First-principles data

When the (20-3) surface of Tl4SnS4 in C2/m is calculated with r²SCAN+rVV10, the E_surf is 0.28 J/m².
We ran r2SCAN on the (11-20) surface of LaMoN3 in R-3 and found that its E_surf is 0.78 J/m².
We ran r2SCAN on the (10-11) facet of Ba3CrS5 in P63/mcm, no. 193 (remark: perhaps lowered by a distortion) and found that its E_surf is 0.51 J/m².
When the (111) facet of V5Rh3 in P-4m2, no. 115 is calculated with r2SCAN, the E_surf is 2.70 J/m².
When the (101) surface of HBO2 in P212121 is calculated with r²SCAN+rVV10, the E_surf is 0.46 J/m².
When the (100) facet of FeTe2 in Pa-3, no. 205 is calculated with r2SCAN, the E_surf is 0.31 J/m².
When the (1-11) facet of Sr2FeRuO6 in P1, no. 1 is calculated with r2SCAN (remark: may be polar), the E_surf is 1.36 J/m².
We ran r2SCAN on the (101) facet of Zn2Ti3O8 in P21, no. 4 and found that its E_surf is 0.34 J/m².
We ran r²SCAN+rVV10 on the (103) facet of Cs9MgAs8Cl7 in P-42m, no. 111 (remark: perhaps lowered by a distortion) and found that its E_surf is 0.18 J/m².
When the (10-11) facet of ScTiFeCo3GaAl in R3m, no. 160 is calculated with r2SCAN, the E_surf is 2.26 J/m².
We ran r2SCAN on the (001) facet of Ga2O3 in Pbcn, no. 60 and found that its E_surf is 1.45 J/m².
We ran r2SCAN on the (211) surface of γ-CuBr in F-43m and found that its E_surf is 0.12 J/m².
We ran r²SCAN+rVV10 on the (111) surface of Y2Rh3AuZn2 in P4/mmm and found that its E_surf is 1.46 J/m².
We ran r2SCAN on the (20-21) facet of AlNb2N3 in P63/mmc, no. 194 and found that its E_surf is 2.63 J/m².
We ran r²SCAN+rVV10 on the (310) facet of Ni3CdZn4 in I-42m, no. 121 (spin polarization neglected) (remark: perhaps lowered by a distortion) and found that its E_surf is 0.28 J/m².
We ran r²SCAN+rVV10 on the (10-17) facet of K4HgP2 in R-3m, no. 166 and found that its E_surf is 0.34 J/m².